Calculations on GeSc2Te4 (I-4m2, no. 119) with r²SCAN yield a V/N of 29.2 Å^3/atom.
Calculations on MnCoZn2 (I4/mmm, no. 139) (at 9 GPa) with PET-OMat-S (machine-learned potential) yield a V/N of 12.1 Å^3/atom.
Calculations on Ca5In (C2/m, no. 12) with GGA-PBEsol yield a V/N of 35.8 Å^3/atom.
With GGA-PBEsol, we obtain for FeGe2 (P4/mmm, no. 123) (spins alternating (100) planes) a V/N of 14.1 Å^3/atom.
Calculations on Cd3SbCl3 (Pm-3m) with HSE yield a V/N of 26.4 Å^3/atom.
Calculations on Ag9Al5In (R3, no. 146) with GGA-PBEsol yield a V/N of 18.1 Å^3/atom.
With HSE, we obtain for Mg3Hg4Se7 (R3m, no. 160) a V/N of 28.2 Å^3/atom.
With r²SCAN+D3(BJ), we obtain for W4Se5S3 (Cm, no. 8) a V/N of 19.6 Å^3/atom.
With HSE06+D3, we obtain for InSeCl7 (P1, no. 1) (at 3 GPa) a V/N of 25.1 Å^3/atom.
Calculations on HfTi3O8 (C222) with r²SCAN yield a V/N of 12.1 Å^3/atom.
Calculations on AlGa3S4Cl4 (Cm, no. 8) with HSE06+D3 yield a V/N of 24.5 Å^3/atom.
Calculations on SnSi2O6 (C222, no. 21) (at 5 GPa) with r²SCAN yield a V/N of 15.2 Å^3/atom.